Compound  Functional  D value [MHz]  Rhombic zero-field splitting [MHz]
negatively charged NV center with a back germanium atom in cubic SiC strained by (−2%, +2%, −2%)  PBE spin-spin tensor  1599  152